{"compound": "hexagonal Pd₂InSb", "space_group": "P6̄m2, No. 187", "system": "Sn on the In site, 1 in 8", "method": "PBEsol", "density of electronic states g(E) within roughly 0.4 eV on either side of the Fermi level [states/eV per atom]": 0.472}
{"compound": "tetragonal Sc₃Ru₂Au", "space_group": "P4/mmm, No. 123", "method": "LAK", "density of electronic states g(E) within roughly 0.4 eV on either side of the Fermi level [states/eV per atom]": 0.379}
{"compound": "rhombohedral Yb₃Pt₄", "space_group": "R3̄, No. 148", "method": "SCAN+rVV10", "density of electronic states g(E) within roughly 0.4 eV on either side of the Fermi level [states/eV per atom]": 0.496}
{"compound": "tetragonal Ir₅ZnAl₄", "space_group": "P4/mmm, No. 123", "system": "Ge on the Al site (8-fold site), 1 in 16", "method": "PBEsol", "density of electronic states g(E) within roughly 0.4 eV on either side of the Fermi level [states/eV per atom]": 0.228}
{"compound": "orthorhombic Ca₅MgZn₂", "space_group": "Fmmm, No. 69", "system": "neutral Zn on the Mg site, 32-atom cell", "method": "SG4", "density of electronic states g(E) within roughly 0.4 eV on either side of the Fermi level [states/eV per atom]": 0.962}
{"compound": "tetragonal Li₄Ag₃", "space_group": "I4/mmm, No. 139", "method": "WC", "density of electronic states g(E) within roughly 0.4 eV on either side of the Fermi level [states/eV per atom]": 0.314}
{"compound": "tetragonal ScTiNi₂", "space_group": "P4/mmm, No. 123", "system": "Pt on the Ni site, 6.25% Pt", "method": "r²SCAN", "density of electronic states g(E) within roughly 0.4 eV on either side of the Fermi level [states/eV per atom]": 0.845}
{"compound": "SrGa2Al6", "space_group": "P4/mmm", "system": "Si substituting for Al (site 2 of 3), 1 in 24", "method": "PBEsol", "density of electronic states g(E) within roughly 0.4 eV on either side of the Fermi level [states/eV per atom]": 0.435}
{"compound": "La6AsP2Te3", "space_group": "P-1", "system": "Se substituting for P, 1 in 8", "method": "HSE06", "density of electronic states g(E) within roughly 0.4 eV on either side of the Fermi level [states/eV per atom]": 0.350}
{"compound": "cubic Y₂PdGa", "space_group": "Fm3̄m, No. 225", "method": "r²SCAN+SOC", "density of electronic states g(E) within roughly 0.4 eV on either side of the Fermi level [states/eV per atom]": 0.566}
{"compound": "Rh15Ir2Pt19", "space_group": "Cm", "system": "middle pair", "method": "HISS", "density of electronic states g(E) within roughly 0.4 eV on either side of the Fermi level [states/eV per atom]": 0.995}
{"compound": "Y2Ni4GeAs3", "space_group": "P-4m2", "system": "Co substituting for As (5-fold site), 16.7% Co", "method": "r²SCAN", "density of electronic states g(E) within roughly 0.4 eV on either side of the Fermi level [states/eV per atom]": 0.539, "spin polarization near the Fermi level [%]": -13.93, "net spin magnetic moment per cell [μB]": 2.921, "largest single-site spin moment (m_max) [μB]": 1.985}
{"compound": "tetragonal Cd₂SnSiAs₄", "space_group": "I4̄2m, No. 121", "system": "neutral Si-site vacancy, 32-atom cell", "method": "HSE12s", "density of electronic states g(E) within roughly 0.4 eV on either side of the Fermi level [states/eV per atom]": 0.305}
{"compound": "orthorhombic Y₂Pd₃AgAl₄", "space_group": "C222, No. 21", "method": "r²SCAN-L", "density of electronic states g(E) within roughly 0.4 eV on either side of the Fermi level [states/eV per atom]": 0.599}
{"compound": "IrPt3Ge4", "space_group": "Pm", "system": "neutral Pt vacancy (site 2 of 3), 32-atom cell", "method": "PBEsol", "density of electronic states g(E) within roughly 0.4 eV on either side of the Fermi level [states/eV per atom]": 0.283}
{"compound": "orthorhombic Mg₃PdCu", "space_group": "Cmcm, No. 63", "system": "neutral Cu on the Mg site (site 2 of 3), 30-atom cell", "method": "PBEsol", "density of electronic states g(E) within roughly 0.4 eV on either side of the Fermi level [states/eV per atom]": 0.339}
{"compound": "HfPd2In", "space_group": "P4/mmm", "system": "neutral Hf-on-In antisite, 32-atom cell", "method": "PBEsol", "density of electronic states g(E) within roughly 0.4 eV on either side of the Fermi level [states/eV per atom]": 0.510}
{"compound": "orthorhombic Ti₃B₃N", "space_group": "Cmcm, No. 63", "method": "r²SCAN", "density of electronic states g(E) within roughly 0.4 eV on either side of the Fermi level [states/eV per atom]": 0.309}
{"compound": "tetragonal MgNi₄As₂", "space_group": "P4₂/mnm, No. 136", "system": "neutral As-site vacancy, 28-atom cell", "method": "v2-sregTM", "density of electronic states g(E) within roughly 0.4 eV on either side of the Fermi level [states/eV per atom]": 0.638}
{"compound": "monoclinic Au₄Sn₂Sb", "space_group": "P2₁/m, No. 11", "method": "optB88-vdW", "density of electronic states g(E) within roughly 0.4 eV on either side of the Fermi level [states/eV per atom]": 0.421}
{"compound": "monoclinic Cu₂ZrTe₃", "space_group": "C2/m, No. 12", "system": "Bi on the Te site (next to 2 Cu and 2 Zr), 1 in 12", "method": "HSE06", "density of electronic states g(E) within roughly 0.4 eV on either side of the Fermi level [states/eV per atom]": 0.191}
{"compound": "tetragonal La438 (La₄Ni₃O₈)", "space_group": "I4/mmm, No. 139", "system": "Ag on the Ni site (site 1 of 2), 1 in 6", "method": "r²SCAN", "remark": "doubtful: two programs disagree under PBEsol", "density of electronic states g(E) within roughly 0.4 eV on either side of the Fermi level [states/eV per atom]": 0.090, "spin polarization near the Fermi level [%]": -15.56, "net spin magnetic moment per cell [μB]": 2.996}
{"compound": "tetragonal nickel aluminate (NiAl₂O₄)", "space_group": "I4₁/amd, No. 141", "system": "Mn on the Al site, 1 in 8", "method": "PBEsol", "density of electronic states g(E) within roughly 0.4 eV on either side of the Fermi level [states/eV per atom]": 0.441, "spin polarization near the Fermi level [%]": -99.75, "net spin magnetic moment per cell [μB]": 10, "largest single-site spin moment (m_max) [μB]": 2.287}
{"compound": "beta-molybdenum digermanide", "space_group": "I4/mmm, No. 139", "system": "Ta on the Mo site, 1 in 9", "method": "r²SCAN", "density of electronic states g(E) within roughly 0.4 eV on either side of the Fermi level [states/eV per atom]": 0.252}
{"compound": "tetragonal Ti₅Ta₃N₄", "space_group": "P4mm, No. 99", "system": "W on the Ti site (site 1 of 5), 1 in 20", "method": "WC", "density of electronic states g(E) within roughly 0.4 eV on either side of the Fermi level [states/eV per atom]": 0.700}
{"compound": "trigonal Ti₆Bi₂N", "space_group": "P3̄m1, No. 164", "method": "MS-B86bl", "density of electronic states g(E) within roughly 0.4 eV on either side of the Fermi level [states/eV per atom]": 0.995}
{"compound": "tetragonal ZrPdIn₅", "space_group": "P4/mmm, No. 123", "method": "r²SCAN+SOC", "density of electronic states g(E) within roughly 0.4 eV on either side of the Fermi level [states/eV per atom]": 0.440}
{"compound": "tetragonal Hf₂Ta₄NbC₇", "space_group": "I4mm, No. 107", "system": "B on the C site (site 7 of 7), 7.14% B", "method": "LDA", "density of electronic states g(E) within roughly 0.4 eV on either side of the Fermi level [states/eV per atom]": 0.294}
{"compound": "monoclinic Cr₁₅Sb", "space_group": "Cm, No. 8", "system": "middle pair", "method": "r²SCAN+rVV10", "density of electronic states g(E) within roughly 0.4 eV on either side of the Fermi level [states/eV per atom]": 0.893}
{"compound": "monoclinic PtPd₃Te₈", "space_group": "C2/m, No. 12", "method": "LDA", "density of electronic states g(E) within roughly 0.4 eV on either side of the Fermi level [states/eV per atom]": 0.470}
{"compound": "Hf2Nb2CN3", "space_group": "P4/mmm", "system": "neutral C vacancy, 32-atom cell", "method": "PBEsol", "density of electronic states g(E) within roughly 0.4 eV on either side of the Fermi level [states/eV per atom]": 0.388}
{"compound": "hexagonal CaLaPt₂Ni₆B₂", "space_group": "P6/mmm, No. 191", "system": "neutral Ni-site vacancy, 36-atom cell", "method": "r²SCAN", "density of electronic states g(E) within roughly 0.4 eV on either side of the Fermi level [states/eV per atom]": 0.402}